Q: What does r²SCAN give for ZrVGe (P4/nmm)?
A: The largest local moment is 0.93 μB, the saturation magnetization is 0.00 T, the unsigned degree of spin polarisation at EF is 0.0 % and the lowest energy among non-FM spin configurations, referenced to FM is -12 meV per magnetic atom.

Task: estimate the anisotropic Eliashberg theory in r2SCAN result for LaTh2 (P-3m1).
Answer: Tc (anisotropic Eliashberg, r2SCAN) 8.2 K

Task: estimate the r²SCAN result for anti-Ruddlesden–Popper Ca4As2O (I4/mmm).
Answer: calculated lowest direct bandgap 1.82 eV

Task: estimate the r2SCAN, of the electrons alone, at long wavelengths result for Rb2HfI4Br2 (I4/mmm).
Answer: refractive index anisotropy (Δn) 0.082

Task: estimate the r²SCAN result for MgMnSeS (P4/nmm).
Answer: mean atomic volume 18.9 Å³ per atom

Task: estimate the DD-r2SCANH with spin-orbit coupling result for Sr2OI2 (Ibam).
Answer: minimum direct energy gap less the fundamental gap with the dielectric-dependent hybrid DD-r²SCANH 0.25 eV

Q: What does a calculation of masses (PBEsol's bands fitted to HSE06's, without spin-orbit coupling) give for SrBe2As2 (P-3m1)?
A: The assured electron density-of-states effective mass (HSE06) is 1.98 mₑ.

Task: estimate the r2SCAN+rVV10 result for AgAlSiTe4 (I-4).
Answer: mean atomic volume 30.3 Å³ per atom

Task: estimate the r2SCAN+rVV10 result for ThTe2 (Pnma).
Answer: ρ_calc 8.56 g/cc and crystal binding energy relative to isolated atoms 5.21 eV per atom

Task: estimate the a calculation of effective masses (r2SCAN on HSE06's structure, without spin-orbit coupling) result for CuGaSi2As4 (P-42c).
Answer: abs(Ev↑ − Ev↓) 0.00 eV and average effective mass of the heavier carrier (r2SCAN) 0.32 mₑ

Task: estimate the r2SCAN, of the electrons alone, at long wavelengths result for ZnMoTeO6 (P21212).
Answer: refractive index anisotropy (Δn) 0.287 and optical index n 2.138

Task: estimate the r2SCAN+rVV10 result for PbBi2O4 (I4/mmm).
Answer: formation enthalpy -1.14 eV per atom